DFT results

## NdPd2Si2 in I4/mmm
WC results
magnetic moment: 0.67 μB/atom